{"compound": "(001)-oriented Ir2Mo surface", "space_group": "Cmcm", "system": "10.9 Å thick film", "method": "PBEsol", "density of states N(E) averaged over approximately EF ± 0.2 eV [states/eV per atom]": 0.895}
{"compound": "(11-20)-oriented ordered Rb0.5K0.5CdAs surface", "space_group": "P-3m1", "system": "6.8 Å thick film", "method": "HSE06", "E_surf [J m⁻²]": 0.45}
{"compound": "CuAg2Co", "space_group": "P3m1", "system": "Cd replacing Cu (CdCu) (next to 3 Ag, 3 Co and 6 Cu), 8.33% Cd substitution", "method": "PBEsol+DMFT", "largest instantaneous d-shell moment m_inst [Bohr magnetons]": 1.841}
{"compound": "Zn2Al3", "space_group": "P-3m1", "method": "r2SCAN+rVV10", "density of states N(E) averaged over approximately EF ± 0.4 eV [states/eV per atom]": 0.334}
{"compound": "Ba4Ge2O", "space_group": "P2_1/m", "system": "Al replacing Ge (AlGe) (site 1 of 2), sublattice concentration 1/8", "method": "r2SCAN", "cell length a [angstrom]": 7.951, "unit-cell edge length b [angstrom]": 7.446, "cell length c [angstrom]": 8.589, "average distance from the impurity site to its closest neighbour [angstrom]": 2.636, "change in cell volume per atom [%]": 1.423}
{"compound": "Ti3Pt2Si3", "space_group": "Cmcm", "method": "r2SCAN", "density of states N(E) averaged over approximately EF ± 0.4 eV [states/eV per atom]": 0.559}
{"compound": "Y4Zn3Sn", "space_group": "R-3m", "system": "Ca substituting for Y (next to 1 Sn, 6 Y and 7 Zn), 1 in 16", "method": "r2SCAN", "density of states N(E) averaged over approximately EF ± 0.4 eV [states/eV per atom]": 0.586}
{"compound": "(11-20)-oriented Cu2MgCaP2 surface", "space_group": "P-3m1", "system": "7.9 Å thick film", "method": "LDA", "remark": "doubtful: it includes the strain energy of another functional's geometry", "E_surf [J m⁻²]": 1.06}
{"compound": "Al2CuNi3Hf2", "space_group": "P3m1", "method": "r2SCAN", "density of states N(E) averaged over approximately EF ± 0.4 eV [states/eV per atom]": 0.453}
{"compound": "gamma-sodium molybdate", "system": "Nb replacing Mo (NbMo), sublattice concentration 1/4", "method": "TASK", "total magnetization of the cell [Bohr magnetons]": 0.997, "largest on-site spin moment [Bohr magnetons]": 0.227}
{"compound": "LaYAg2", "space_group": "Fm-3m", "system": "(110) surface, 7.8 Å film", "method": "HSE06", "computed E_gap [eV]": 0.00}
{"compound": "ordered BaMg2In1.5Ga0.5", "space_group": "C222", "system": "Sn replacing In (SnIn) (5-fold site), sublattice concentration 1/9", "method": "SevenNet-0 (machine-learned potential)", "energy of substitution [eV]": -0.59}
{"compound": "ordered In0.25Al0.75As0.5Sb0.5", "space_group": "Cmm2", "system": "neutral As monovacancy (VAs), supercell of 32 atoms", "method": "r2SCAN", "average outward displacement of the defect's nearest neighbors [angstrom]": -0.117, "largest displacement of a host atom [angstrom]": 1.011}
{"compound": "NiRu2Mo", "system": "(100) slab, thickness ≈ 8 Å, indexed as {11-20} in the underlying hexagonal cell, Co substituted for the outermost Ni", "method": "r2SCAN", "remark": "doubtful", "electron work function [eV]": 4.30}
{"compound": "ZrSSe", "space_group": "P3m1", "system": "As replacing Se (AsSe) (site 5 of 5), sublattice concentration 1/15", "method": "r2SCAN+D3(BJ)", "energy of substitution [eV]": 2.34}
{"compound": "InCaGe", "space_group": "P6_3/mmc", "system": "Ta replacing Ca (TaCa) (next to 6 Ge), 6.25% Ta substitution", "method": "r2SCAN", "cell length a [angstrom]": 4.417, "cell length c [angstrom]": 17.86, "average bond length at the dopant site (6 nearest neighbors) [angstrom]": 2.813, "change in cell volume per atom [%]": -0.580}